We ran r2SCAN on Cu1 P2 Sc3 Te2 [P4̄m2] (remark: doubtful) and found that its electron band mass is 1.75 m₀.

We ran r2SCAN on Ca2 Cl1 In1 O3 [P4/nmm] and found that its electron band mass is 0.42 m₀.

When ScTaO₄ (scandium orthotantalate) [Cmmm] is calculated with SG4 (remark: doubtful), the electron band mass is 0.83 m₀.

When In2 Mg1 Se6 Zn2 [P1] is calculated with LDA+U, the electron band mass is 0.11 m₀.

When As1 Cl2 F1 [Cm] is calculated with HSE06+D3(BJ) (remark: doubtful: it relaxed to a cell whose proportions differ from the given one's by over 8%), the electron band mass is 1.10 m₀.

We ran r2SCAN on Al2 As4 In5 P3 [R3m] and found that its electron band mass is 0.07 m₀.

We ran r2SCAN on KMgTlF4 [I4mm] and found that its electron band mass is 0.60 m₀.

When Al7 As6 N1 [R3] is calculated with AK13, the electron band mass is 0.40 m₀.

We ran PBEsol on Nb1 S4 Sc1 [C2/m] (remark: doubtful: the gap is so narrow that the bands may be inverted) and found that its electron band mass is 0.29 m₀.

When Cs1 Li2 O4 Rb1 Zn2 [C222] is calculated with r2SCAN+D3(BJ)-ATM, the electron band mass is 0.35 m₀.

When RbKTl2Cl4 [P2/m] is calculated with PBEsol, the electron band mass is 0.47 m₀.

We ran PBEsol on Ca1 La2 O6 Sn1 [R3] and found that its electron band mass is 0.62 m₀.